DFT results

When Al_Zr in the TiN(001)/m-ZrO2(010)/TiN(001) stack with 5.5 excess O per nm² (3.4 Å from the electrode's outer plane at interface 1, in the monoclinic ZrO2, at a site bonded to 7 O, 9.2×10¹³ per cm²) is calculated with DFT-PBEsol (remark: one site in one model; the defect moves or rebonds away from this site; includes a wider rearrangement of the stack; only its sign was checked against measurements), the shift of the electron barrier (positive if the effective work function rises) is 0.04 eV.
When O on N's site in a stack of amorphous HfO2 between TiN(111) electrodes with 5.2 more O per nm² (1.1 Å inside the electrode from interface 1, at a site bonded to 6 Ti, 8.6×10¹³ per cm²) is calculated with LAK (remark: one site in one model; only its sign was checked against measurements), the shift of the electron barrier (positive if the effective work function rises) is 0.01 eV.
We ran LAK on a vacancy on an N site in a stack of amorphous HfO2 with TaN(001) electrodes on both sides (in the electrode's outer plane at interface 1, at a site bonded to 1 Hf + 5 Ta, 8.0×10¹³ per cm²) (remark: one site in one model; only its sign was checked against measurements) and found that its shift of the electron barrier (positive if the effective work function rises) is -0.15 eV.
When O_i defect in an MIM stack, W(110)/a-HfO2/W(110) (3.4 Å inside the electrode from interface 1, 8.8×10¹³ per cm²) is calculated with DFT-r2SCAN (remark: one site in one model; includes a wider rearrangement of the stack; only its sign was checked against measurements), the shift of the electron barrier (positive if the effective work function rises) is -0.05 eV.
We ran DFT-PBEsol on interstitial O in a stack of orthorhombic Hf0.5Zr0.5O2 between TiN(111) electrodes with 5.6 more O per nm² (2.6 Å inside the electrode from interface 1, 6.3×10¹³ per cm²) (remark: one site in one model; the oxide holds a little charge at the Fermi level; only its sign was checked against measurements) and found that its shift of the electron barrier (positive if the effective work function rises) is 0.02 eV.